Calculations on Bi2S3 (R-3c) with HSE06 + spin-orbit coupling yield an intrinsic thermopower at 600 K of 378 uV/K and an intrinsic thermopower at 900 K of 249 uV/K.